{"formula": "GdF3", "sg": "P6_3/m", "xc": "PBEsol+SOC", "maximum site-projected spin moment [μB]": 6.762, "largest orbital moment magnitude on any atom [μB]": 0.011}
{"formula": "Ca2HfBiO6", "sg": "R3", "case": "+1% [1-100] uniaxial strain", "xc": "DFT (r2SCAN)", "near-Fermi-level density of states (DOS, window half-width ≈ 0.2 eV) [states/eV per atom]": 0.365, "strain-induced change in total energy [meV per atom]": 0.707, "applied uniaxial stress (σ > 0 for tension) [GPa]": 1.724}
{"formula": "C4H10N4Te2", "sg": "P-1", "case": "at a pressure of 4 GPa", "xc": "HSE06+D3", "theoretical lowest direct band-gap energy E_dir [eV]": 2.828, "hole effective mass (harmonic mean over directions) [mₑ]": 1.163}
{"formula": "YbRuO3", "sg": "Pnma", "xc": "r2SCAN+rVV10", "remark": "doubtful: it includes the strain energy of another functional's geometry", "formation enthalpy [eV atom⁻¹]": -2.33}
{"formula": "LiZnInSe3", "sg": "Cm", "xc": "DFT (PBEsol)", "remark": "without LO-TO splitting", "ω_max(Γ) [1/cm]": 378}
{"formula": "Fe3In2B2", "sg": "Cmmm", "case": "spin-paired calculation", "xc": "DFT (r2SCAN)", "near-Fermi-level density of states (DOS, window half-width ≈ 0.4 eV) [states/eV per atom]": 1.054}
{"formula": "CrAl12", "sg": "Im-3", "xc": "DFT (r2SCAN)", "bulk modulus B [GPa]": 96}
{"formula": "PtSnSe3", "sg": "C2/m", "case": "strained +1.8% in shear between [100] and [010]", "xc": "r2SCAN+rVV10", "hole effective mass (harmonic mean over directions) [mₑ]": 0.888, "strain-induced change in total energy [meV per atom]": 0.170, "τ [GPa]": 0.116}
{"formula": "PbCuF4", "sg": "C2/m", "xc": "DFT (PBEsol)", "min. optical phonon freq. at Γ (imag. as negative) [1/cm]": 84.34}
{"formula": "Sc2ZrTaN4", "sg": "P2/m", "case": "+2.25% [001] uniaxial strain", "xc": "PET-OMat-S (machine-learned potential)", "strain-induced change in total energy [meV per atom]": 6.124, "applied uniaxial stress (σ > 0 for tension) [GPa]": 7.721}
{"formula": "PbHgTe2", "sg": "Amm2", "xc": "MS-PBEl", "near-Fermi-level density of states (DOS, window half-width ≈ 0.2 eV) [states/eV per atom]": 0.569}
{"formula": "Mg2CdY3Cu3", "sg": "Amm2", "case": "-2.25% (001) biaxial strain, out-of-plane dimension fixed", "xc": "hybrid DFT (HSE06)", "theoretical band-gap energy [eV]": 0.00}
{"formula": "Ta4V5", "sg": "I4/mmm", "case": "at the lattice parameters of Ta4Nb5", "xc": "PET-OMAD-S (machine-learned potential)", "shear modulus (VRH average) [GPa]": 21.26, "E_VRH [GPa]": 59.85, "C11 [GPa]": 159.0, "C12 [GPa]": 83.62, "C13 [GPa]": 83.13, "C33 [GPa]": 156.5}
{"formula": "hexachlorobenzene (C6Cl6)", "xc": "DD-RSH-CAM", "theoretical lowest direct band-gap energy E_dir [eV]": 6.532}
{"formula": "Ru3PtAl4", "sg": "R-3m", "case": "+0.75% biaxial strain parallel to (0001)", "xc": "DFT (PBEsol)", "V/N [Å³/atom]": 13.4}
{"formula": "Y2Co5As2", "sg": "P4/mmm", "xc": "DFT (r2SCAN)", "remark": "doubtful", "V/N [Å³/atom]": 15.4}